Simulation summary

When the reaction Ge-O + H2 → Ge-H + H-O of one molecule with one Ge-O bond in amorphous GeO2 (at one 1.77 Å bond picked for a low transition state and for a low product, with the attacked Ge bonded to 4 O, and the leaving O to 2 Ge at an angle of 114° to the bond) is calculated with r2SCAN+rVV10 (remark: barely checked against measurements; a learned potential made the glass; probably about 0.2 eV too low, to judge by coupled cluster on molecules; reducing the cations instead may be far more favourable), the relative TS energy ΔE$_{TS}$ (w.r.t. the gas-phase reactant and guest-free glass) is 1.33 eV and the activation barrier ΔE‡ referenced to the molecule's most stable precursor state at the bond is 1.15 eV.

We ran optB88-vdW//r2SCAN+rVV10 on the reaction N-H* + MoCl5 → N-MoCl4* + HCl at a full inhibitor layer of dichlorodimethylsilane (bound by SiMe2Cl2 + H* → SiC2H6Cl* + HCl; 2.6 per nm²), less one molecule per cell, on a-Si$_{3}$N$_{4}$ slab terminated by NH$_{2}$ (4.3 nm⁻²) and NH (4.3 nm⁻²) (slab cell with a surface area of 1.16 nm²) (remark: not checked against measurements; its edge-sharing tetrahedra may be unusually reactive; one patch of a glass that a learned potential made; the slab has a lower form) and found that its transition-state energy relative to the separated reactants is -0.16 eV, its E$_{a}$ from the adsorbed state is 1.15 eV, its ΔE$_{TS}$, inhibited minus uninhibited surface, each at its best site is 0.86 eV, its ΔE$_{r}$ for forming the adsorbed products from the non-interacting reactants is -1.19 eV and its ΔE$_{rxn}$ (separated reactants → separated products) is -0.79 eV.